{"compound": "CuAgCoBr4", "space_group": "No. 82", "system": "+3% uniaxial strain along [110], other dimensions held", "method": "r²SCAN", "remark": "without LO-TO splitting", "highest zone-center phonon frequency [cm⁻¹]": 231}
{"compound": "NaScW2O8", "space_group": "No. 82", "method": "HSE", "remark": "without LO-TO splitting", "highest zone-center phonon frequency [cm⁻¹]": 942}